Crystal & Space group & System & Theory & Remark & Result \\
\hline
CaPb & P4/mmm & r2SCAN structure & r2SCAN & the lattice has imaginary phonons at 295 K in one or more functionals & ballistic conductance per area (across the (001) plane) 0.212 ×10¹⁵ S/m²; ballistic conductance per area (across the (100) plane) 0.542 ×10¹⁵ S/m²; ballistic conductance per area (across the (110) plane) 0.633 ×10¹⁵ S/m²; ballistic conductance per area (across the (101) plane) 0.478 ×10¹⁵ S/m²; ballistic conductance per area (across the (111) plane) 0.589 ×10¹⁵ S/m² \\
AlTi₂C MAX phase & - & r2SCAN structure & LAK & - & ballistic conductance per area (across the (0001) plane) 0.187 ×10¹⁵ S/m²; ballistic conductance per area (across the (10-10) plane) 0.547 ×10¹⁵ S/m²; ballistic conductance per area (across the (11-20) plane) 0.526 ×10¹⁵ S/m²; ballistic conductance per area (across the (10-11) plane) 0.543 ×10¹⁵ S/m² \\
La-Pt-Zn compound La₃Pt₄Zn₄ & Immm & r2SCAN structure, axes a < b < c & LAK & - & ballistic conductance per area (across the (111) plane) 0.475 ×10¹⁵ S/m² \\
LuNiSi₂ (lutetium nickel silicide) & Cmcm & r2SCAN structure, axes a < c < b & PBEsol & - & ballistic conductance per area (across the (111) plane) 0.576 ×10¹⁵ S/m² \\
Zr-Ni-In compound Zr₂Ni₂In & P4/mbm & r2SCAN structure & PBEsol & - & ballistic conductance per area (across the (001) plane) 0.721 ×10¹⁵ S/m²; ballistic conductance per area (across the (100) plane) 0.345 ×10¹⁵ S/m²; ballistic conductance per area (across the (110) plane) 0.323 ×10¹⁵ S/m²; ballistic conductance per area (across the (101) plane) 0.668 ×10¹⁵ S/m²; ballistic conductance per area (across the (111) plane) 0.631 ×10¹⁵ S/m² \\
YOsB₂ (yttrium osmium boride) & Pnma & r2SCAN structure, axes b < a < c & LAK & - & ballistic conductance per area (across the (111) plane) 0.215 ×10¹⁵ S/m² \\
CaAg₂Ge₂ (calcium silver germanide) & I4/mmm & - & TASK & not checked against measurements & ballistic conductance per area (across the (001) plane) 0.550 ×10¹⁵ S/m²; ballistic conductance per area (across the (100) plane) 0.418 ×10¹⁵ S/m²; ballistic conductance per area (across the (110) plane) 0.436 ×10¹⁵ S/m²; ballistic conductance per area (across the (101) plane) 0.445 ×10¹⁵ S/m²; ballistic conductance per area (across the (111) plane) 0.441 ×10¹⁵ S/m²; ballistic conductance per area (mean over all planes) 0.473 ×10¹⁵ S/m² \\
Ca-Pd-Sn compound CaPdSn₂ & Cmcm & r2SCAN structure, axes a < c < b & LAK & - & ballistic conductance per area (across the (111) plane) 0.406 ×10¹⁵ S/m² \\
Ca₂SnGe₂ (calcium tin germanide) & P4/mbm & r2SCAN structure & PBEsol & - & ballistic conductance per area (across the (001) plane) 0.270 ×10¹⁵ S/m²; ballistic conductance per area (across the (100) plane) 0.417 ×10¹⁵ S/m²; ballistic conductance per area (across the (110) plane) 0.395 ×10¹⁵ S/m²; ballistic conductance per area (across the (101) plane) 0.373 ×10¹⁵ S/m²; ballistic conductance per area (across the (111) plane) 0.386 ×10¹⁵ S/m² \\
ScRuSi (scandium ruthenium silicide) & Pnma & r2SCAN structure, axes b < a < c & PBEsol & - & ballistic conductance per area (across the (111) plane) 0.599 ×10¹⁵ S/m² \\
Ca₂Pd₃Sb₄ (calcium palladium antimonide) & I4/mmm & r2SCAN structure & HSE06 & - & ballistic conductance per area (across the (001) plane) 0.114 ×10¹⁵ S/m²; ballistic conductance per area (across the (100) plane) 0.430 ×10¹⁵ S/m²; ballistic conductance per area (across the (110) plane) 0.468 ×10¹⁵ S/m²; ballistic conductance per area (across the (101) plane) 0.429 ×10¹⁵ S/m²; ballistic conductance per area (across the (111) plane) 0.467 ×10¹⁵ S/m² \\
RhSi & Pnma & - & r²SCAN with spin–orbit coupling & not checked against measurements & ballistic conductance per area (across the (001) plane) 0.236 ×10¹⁵ S/m²; ballistic conductance per area (across the (100) plane) 0.115 ×10¹⁵ S/m²; ballistic conductance per area (across the (010) plane) 0.368 ×10¹⁵ S/m²; ballistic conductance per area (across the (110) plane) 0.325 ×10¹⁵ S/m²; ballistic conductance per area (across the (101) plane) 0.175 ×10¹⁵ S/m²; ballistic conductance per area (across the (011) plane) 0.350 ×10¹⁵ S/m² \\
Nb₄V₂Si₅ (niobium vanadium silicide) & Ibam & r2SCAN structure, axes c < a < b & PBEsol & - & ballistic conductance per area (across the (001) plane) 0.415 ×10¹⁵ S/m²; ballistic conductance per area (across the (100) plane) 0.375 ×10¹⁵ S/m²; ballistic conductance per area (across the (010) plane) 0.288 ×10¹⁵ S/m²; ballistic conductance per area (across the (110) plane) 0.366 ×10¹⁵ S/m²; ballistic conductance per area (across the (101) plane) 0.421 ×10¹⁵ S/m²; ballistic conductance per area (across the (011) plane) 0.413 ×10¹⁵ S/m² \\
Sc-Pd-Zn compound ScPdZn & Cmcm & r2SCAN structure, axes a < c < b & r²SCAN with spin–orbit coupling & - & ballistic conductance per area (across the (001) plane) 0.585 ×10¹⁵ S/m²; ballistic conductance per area (across the (100) plane) 0.662 ×10¹⁵ S/m²; ballistic conductance per area (across the (010) plane) 0.554 ×10¹⁵ S/m²; ballistic conductance per area (across the (110) plane) 0.656 ×10¹⁵ S/m²; ballistic conductance per area (across the (101) plane) 0.603 ×10¹⁵ S/m²; ballistic conductance per area (across the (011) plane) 0.553 ×10¹⁵ S/m² \\
Nb-Pd compound NbPd₂ & Immm & - & LAK & not checked against measurements & ballistic conductance per area (across the (001) plane) 0.589 ×10¹⁵ S/m²; ballistic conductance per area (across the (100) plane) 1.04 ×10¹⁵ S/m²; ballistic conductance per area (across the (010) plane) 0.897 ×10¹⁵ S/m²; ballistic conductance per area (across the (110) plane) 1.01 ×10¹⁵ S/m²; ballistic conductance per area (across the (101) plane) 1.03 ×10¹⁵ S/m²; ballistic conductance per area (across the (011) plane) 0.854 ×10¹⁵ S/m² \\
SrSn4 & Cmcm & r2SCAN structure, axes a < c < b & r²SCAN with spin–orbit coupling & - & ballistic conductance per area (across the (111) plane) 0.506 ×10¹⁵ S/m² \\